{"formula": "sulfur diffusion along the Σ9 (114)[1-10] symmetric tilt grain boundary in bcc Mo", "xc": "RPBE", "remark": "the same calculation in r2SCAN missed its lab check; may depend on the cell's width", "migration barrier of the S interstitial or interstitialcy (along [22-1]) [eV]": 2.93}
{"formula": "elementary step OCCH2CO* + * → CH2CO* + CO* on Ir(100)", "xc": "harmonic transition-state theory on rev-vdW-DF2", "remark": "this method missed its lab check on barriers", "log10 of the forward rate constant in s⁻¹ (200 °C)": 8.4, "log10 of the forward rate constant in s⁻¹ (300 °C)": 9.4, "log10 of the forward rate constant in s⁻¹ (400 °C)": 10.1, "log10 of the backward rate constant in s⁻¹ (300 °C, per site at unit coverages)": -1.6}
{"formula": "In-Zn-O in the amorphous phase (In:Zn at. ratio 1:2)", "case": "O atom (bonded to 2 In and 2 Zn; 2.70 Å from the defect) at interstitial H (charge -1; as H on metal; nearest metals In at 1.9 Å, In at 2.0 Å, Zn at 2.8 Å, In at 2.9 Å and Zn at 3.1 Å)", "xc": "LAK on r²SCAN geometries", "remark": "such values missed their lab check; a learned potential made the glass; usually not the lowest form at this charge", "quadrupole coupling C_Q of ¹⁷O [MHz]": -2.25}
{"formula": "an O vacancy with added S near the interface of amorphous HfO2 on amorphous SiO2", "case": "1.2 Å into the amorphous HfO2 from interface 1", "xc": "r2SCAN", "remark": "one site in one model; the defect moves or rebonds away from this site; includes a wider rearrangement of the stack; the same calculation in HSE06 missed its lab check", "transition level above valence band of amorphous HfO2 (+4/0) [eV]": 1.27}
{"formula": "amorphous Si2N2O slab with 1.7 NH2/nm², 3.4 OH/nm² and 3.4 NH/nm² on its surface", "case": "surface Si atom (bonded to O and 2 N, and to O of the adsorbate; 1.5 Å below the adsorbate-free surface's top heavy atom) beside reacted O2 (split into O (on N) and O (on Si)), θ = 0.85 nm⁻²", "xc": "r²SCAN on r²SCAN+rVV10 geometries", "remark": "one small patch, and a learned potential made the glass; the surface is metastable, as it has a lower form; other products may be lower", "Bader charge of Si (ground state) [e]": 3.16, "Bader charge of Si (with the core hole, counting its charge) [e]": 3.27}
{"formula": "inward diffusion of N at hexagonal MoSi2(10-11) terminated by Si", "case": "5.6 N/nm² adlayer (4/cell), weakest-bound atom, subsurface ≤ 2.15 Å deep → 2.15–4.3 Å deep, most stable site of each range, rest on the surface", "xc": "RPBE + harmonic transition-state theory on rescaled rev-vdW-DF2 geometries and vibrations", "remark": "not checked against measurements; the layer reconstructs the surface, and other reconstructions may be lower; metastable, as a structure with another adatom moved lies lower; a lower route may have been missed", "log10 of the rate constant in s⁻¹ (200 °C)": -10.5, "log10 of the rate constant in s⁻¹ (300 °C)": -6.4, "log10 of the rate constant in s⁻¹ (400 °C)": -3.5}
{"formula": "α-alumina", "sg": "R-3c", "case": "Zr substituting for Al, neutral charge state, 1 unpaired electron, defect concentration 1 × 10²⁰ cm⁻³", "xc": "PBEsol (partly with r²SCAN force constants) + T-matrix and Boltzmann transport", "remark": "the same calculation in r2SCAN missed its lab check; leaves out scattering by the defect's spin or reorientation; sensitive to a small gap between the defect's levels", "lattice thermal conductivity at 300 K (perpendicular to c) [W/(m K)]": 25.5, "lattice thermal conductivity at 300 K (along c) [W/(m K)]": 25.1}
{"formula": "zinc-blende InSb", "sg": "F-43m", "case": "Pb on In's site", "xc": "r²SCAN+rVV10", "Bader charge of the Pb atom (defect charge +1) [e]": 0.30}
{"formula": "bare Ta(110) surface", "case": "C atom (in C4F2; bonded to F and C, and to 3 Ta of the surface) of reacted hexafluorobutadiene (split into 4 × F (on Ta) and C4F2 (on Ta)), θ = 0.81 nm⁻²", "xc": "r²SCAN ΔSCF on r²SCAN+rVV10 geometries", "remark": "not checked against measurements; other products may be lower", "core-level C 1s binding-energy shift (relative to C bonded to 2 F and C in gaseous C4F6, after adding the adsorbate-free surface's work function) [eV]": -6.06, "initial-state part of the C 1s shift (relative to C bonded to 2 F and C in gaseous C4F6, after adding the adsorbate-free surface's work function) [eV]": -2.51, "final-state (screening) part of the C 1s shift (relative to C bonded to 2 F and C in gaseous C4F6, after adding the adsorbate-free surface's work function) [eV]": -3.55}
{"formula": "near-interface Ge dangling bond with three Ge–Si back bonds in the SiO2/unstrained Si0.75Ge0.25(001) system", "case": "0.5 Å into the Si0.75Ge0.25 from interface 2, total charge 0, reaction: Ge• + HF → Ge-F + H", "xc": "r²SCAN+rVV10", "remark": "one path at one site in one model; the released atom ends up bonded, not free; the products have a lower arrangement; not checked against measurements", "energy of the final state relative to the neutral dangling bond alone and HF in the gas [eV]": -0.32}
{"formula": "reaction Co(acac)2* → Co(CH3C(O)CHC(CH2)O)(acac)* + H* on Si-terminated CoSi2(111) precovered with 6.1 Co per nm²", "case": "1.49 nm² cell, acac: acetylacetonate", "xc": "r²SCAN+rVV10//rev-vdW-DF2", "remark": "the same calculation in rev-vdW-DF2 missed its lab check on clean surfaces' barriers; may include the slab's own magnetism; may be bound too weakly, as this method favours another spin", "activation barrier from the adsorbed reactant [eV]": 0.79}
{"formula": "second transition state in the aqueous cleavage of the Ge-O bond of Ge(OH)F2-OSiH3 (a cluster model of SiGe's oxide) by H3PO4", "case": "3 further explicit waters, etchant at 1 mol/L, associative path; at this point: Ge-O forms", "xc": "B3LYP-D4/C-PCM", "Ge-O distance (bond to the leaving group) [Å]": 1.810, "magnitude of the imaginary frequency [cm-1]": 56, "Ge-O distance (forming bond) [Å]": 2.973, "angle between the forming bond and the bond to the leaving group [degrees]": 73}
{"formula": "single Ge atom adsorbed on Pt(111)", "xc": "PBEsol", "remark": "not checked against measurements", "adsorption energy from the free atom (negative if bound) [eV]": -5.816}
{"formula": "Ga-Zn-O in the amorphous phase (Ga:Zn at. ratio 2:1)", "case": "Ga atom (bonded to 4 O at 1.80 to 1.90 Å), defect-free quenched configuration #3", "xc": "r2SCAN", "remark": "such values missed their lab check; a learned potential made the glass", "quadrupole coupling C_Q of ⁷¹Ga [MHz]": 16.1, "field-gradient asymmetry η": 0.39}
{"formula": "(2×1) Ge(100) with Cl on every dimer atom, one each", "case": "etch step (*Ge)2(*GeCl)GeCl + Cl2(g) → (*Ge)(*GeCl)GeCl2 + *GeCl (Cl2 breaking the Ge-Ge back bond), 1.28 nm² slab cell", "xc": "RPBE//r²SCAN+rVV10", "remark": "not checked against measurements", "adsorption energy before reaction (negative if bound) [eV]": 0.12, "reaction energy (from the separated reactants to the product) [eV]": -0.23}
{"formula": "F-terminated monoclinic HfO2(001) (7.6 bridging F/nm²)", "case": "C atom (bonded to H and 2 C) of intact adsorbed hexafluoroacetylacetone (enol), θ = 0.95 nm⁻²", "xc": "PBEsol ΔSCF on r²SCAN+rVV10 geometries", "remark": "not checked against measurements; one of several forms of this termination; the surface is metastable, as it has a lower form; at best metastable, as a reacted form is lower", "core-level C 1s binding-energy shift (relative to C bonded to H and 2 C in gaseous Hhfac) [eV]": -1.73}